Computed values

Calculations on FeCoZn (I4mm) with DFT-PBEsol (remark: without LO-TO splitting) yield a highest zone-center phonon of 275 cm-1.